Simulation summary

At the optB88-vdW level, the (11-20) facet of hexagonal SrLa intermetallic [No. 187] (thickness t = 5.8 Å) shows a density of states within about 0.2 eV of the Fermi level of 1.655 states/eV per atom.
According to LDA, Ta7NbC2N2 [Pm] has a theoretical band gap of 0.00 eV.
At the PBEsol level, V_Ga^{0} (site 2 of 2) in trigonal ordered In0.5Ga0.5N [No. 156] (32 atoms per supercell, pure elements as reference) shows a formation energy of 6.73 eV.
At the PBEsol level, N substituting for O (next to 2 Hf) in Ba2HfZrO6 [P4/mmm] (1 in 18) shows a theoretical gap between filled and empty levels of 0.000 eV.
At the PBEsol level, a film, in (10-10) orientation, of ordered Ga0.5Al0.5 (~8 Å slab cut parallel to {211} of the cubic parent structure, with In occupying the outermost Al sites) shows a work function of 4.02 eV.
At the LDA level, beta-GaAlO3 shows a volume of 9.6 Å³ per atom.
At the PBE level, C_i^{0} in trigonal tantalum molybdenum nitride (TaMoN2) [No. 164] (cell size N_atoms = 32) shows a largest shift of a host atom of 0.611 Å.
According to PBE+D3(BJ), monoclinic tantalum tin selenide (TaSnSe4) [No. 10] has a mean spacing of the layers of 5.908 Å.
According to PBE, the (11-20) surface of Cd4S3Se [P3m1] (10.6 Å film) has an ionization potential of 5.92 eV.
At the PBE level, Cl substituting for O (next to 1 V) in TiV2MoO10 [P4mm] (10% Cl) (remark: doubtful: the moment doesn't fit the electron count, so bands are partly filled on this k-mesh) shows a net spin moment of the cell of 0.875 μB and a largest spin moment on one atom of 0.224 μB.
According to PBEsol, V_Sb^{0} (site 3 of 6) in monoclinic gallium aluminum antimonide (GaAl5Sb6) [No. 6] (24 atoms per supercell, pure elements as reference) (remark: doubtful) has a formation energy of 3.25 eV.
At the PBE level, the (1 0 0) facet of tetragonal titanium nickel silicide (TiNiSi) [No. 129] (thickness t = 7.2 Å) shows a surface energy of 2.39 J/m².